Compound  Symmetry  Functional  Remark  Result
Al/BP(110) interface  -  r²SCAN with HSE06 band edges  this method failed a lab check: a barrier's change between two contacts on one III–V crystal; this method failed a lab check: a barrier's change between two nitrides or other such compounds on Si or Ge  electron Schottky barrier 1.50 eV; hole Schottky barrier 0.445 eV
Y₄HfN₅  C2/m  r²SCAN, harmonic  -  min ω_opt(Γ) (r2SCAN, < 0 if imaginary) 106 1/cm; highest Γ-point phonon frequency without LO-TO splitting (r2SCAN) 546 1/cm; lowest r2SCAN vibrational frequency among modes that double the unit cell (negative for an imaginary mode) 75 1/cm; r²SCAN minimum phonon frequency (negative if imaginary, otherwise set to 0) 0 1/cm; highest r2SCAN phonon frequency 576 1/cm; first moment of the normalized r2SCAN phonon density of states 310 1/cm
InSb(110) on top of YNiBi(110)  -  r²SCAN+rVV10  -  ideal work of separation 1.68 J m⁻²; shortest interatomic distance across the interface 2.58 Å; dipole potential step across the interface 0.326 eV
Pnma LaInO3(110) on Cmcm Ta3N5(110)  -  r²SCAN+rVV10  -  ideal work of separation 1.97 J m⁻²; shortest interatomic distance across the interface 1.96 Å; dipole potential step across the interface -0.762 eV
Pt₂B(0001) on top of Ru₄Si₃(001)  -  r²SCAN+rVV10  -  ideal work of separation 4.01 J m⁻²; shortest interatomic distance across the interface 2.42 Å; Φ(film) − Φ(substrate) 0.761 eV
Ni₅Ge₃(100) on top of CsBr(110)  -  r²SCAN+rVV10  this method failed a lab check: work of separation  ideal work of separation 0.617 J m⁻²
GaTe monolayer contacted by W(110)  -  r²SCAN+rVV10 with HSE06 band edges  this method failed a lab check: a barrier's change between two contacts, against spectra  electron Schottky barrier 0.705 eV; hole Schottky barrier 1.42 eV
Co₂AlSi₂(011̄1) on top of InGaSb₂(100) [zincblende (110)]  -  r²SCAN+rVV10  this method failed a lab check: work of separation  ideal work of separation 1.35 J m⁻²